At the r2SCAN+rVV10 level, Ag2 Cs2 S4 Ti1 in No. 132 shows a rms displacement at 298 K (Cs, c) of 0.143 Å, a rms displacement at 298 K (Cs, perpendicular to c) of 0.140 Å, a rms displacement at 298 K (Ag, c) of 0.157 Å, a rms displacement at 298 K (Ag, perpendicular to c) of 0.149 Å, a rms displacement at 298 K (Ti, c) of 0.104 Å and a rms displacement at 298 K (Ti, perpendicular to c) of 0.094 Å.
According to r2SCAN and r2SCAN+rVV10, ordered Ba<sub>0.5</sub>Sr<sub>0.5</sub>As in No. 189 has a highest polar longitudinal frequency of 183 cm-1.
According to DFT-r2SCAN, Ag1 Ba1 O3 Y1 in No. 11 has a strongest infrared line of 227 cm-1, a strongest infrared line's intensity of 977 km/mol, a total infrared intensity of 3893 km/mol and a highest polar longitudinal frequency of 615 cm-1.
At the r2SCAN+U level, Mn2Ge3O8 in C2/m (at 300 K) shows a frequency below which heat is carried in 100 nm grains (50%) of 95 cm-1 and a frequency below which heat is carried in 100 nm grains (90%) of 253 cm-1.
At the DFT-HSE06 level, Ca1 Fe4 O16 P4 in No. 1 shows an electronic permittivity of 2.60, a refractive index of 1.61, a birefringence of 0.060, a reflectance below the gap of 0.055 and an electronic polarisability of 31.9 Å³ per formula unit.
According to r2SCAN+U, Fe1 O3 S1 in No. 148 (for T = 300 K) has a median free path (heat carriers) of 21 nm, a median speed (heat carriers) of 2.9 km/s and a median lifetime (heat carriers) of 5.8 ps.
At the DFT-r2SCAN level, Mg4 N4 Ti1 in No. 2 (for T = 300 K) shows a frequency below which heat is carried (50%) of 104 cm-1 and a frequency below which heat is carried (90%) of 242 cm-1.
At the r2SCAN+rVV10 level, MgCd3S4 in P-43m shows a vibrational free energy (50 K) of 35 meV/atom, a vibrational free energy (100 K) of 30 meV/atom, a vibrational free energy (200 K) of 11 meV/atom, a vibrational free energy (298 K) of -19 meV/atom, a vibrational free energy (600 K) of -153 meV/atom and a vibrational free energy (1000 K) of -388 meV/atom.
According to DFT-r2SCAN, Ba1 O24 P6 Ti4 in No. 148 has a strongest infrared line of 973 cm-1, a strongest infrared line's intensity of 12738 km/mol, a total infrared intensity of 56336 km/mol and a highest polar longitudinal frequency of 1238 cm-1.
At the DFT-r2SCAN level, ordered Mg<sub>0.2</sub>Cd<sub>0.8</sub>O in No. 82 (for T = 300 K) shows a lattice thermal conductivity (a) of 8.3 W/(m K), a lattice thermal conductivity (b) of 8.3 W/(m K) and a lattice thermal conductivity (c) of 6.5 W/(m K).
At the HSE06 + SOC level, Se4 Sn1 Sr3 in No. 25 shows a undoped conductivity over relaxation time (a, 600 K) of 0.00055 ×10¹⁸ per Ω m s, a undoped conductivity over relaxation time (a, 900 K) of 0.022 ×10¹⁸ per Ω m s, a undoped conductivity over relaxation time (b, 600 K) of 3.5e-06 ×10¹⁸ per Ω m s, a undoped conductivity over relaxation time (b, 900 K) of 0.00010 ×10¹⁸ per Ω m s, a undoped conductivity over relaxation time (c, 600 K) of 0.00060 ×10¹⁸ per Ω m s and a undoped conductivity over relaxation time (c, 900 K) of 0.023 ×10¹⁸ per Ω m s.
At the r2SCAN+rVV10 level, spinel Y<sub>2</sub>CdSe<sub>4</sub> shows a vibrational free energy (50 K) of 24 meV/atom, a vibrational free energy (100 K) of 18 meV/atom, a vibrational free energy (200 K) of -6 meV/atom, a vibrational free energy (298 K) of -41 meV/atom, a vibrational free energy (600 K) of -194 meV/atom and a vibrational free energy (1000 K) of -456 meV/atom.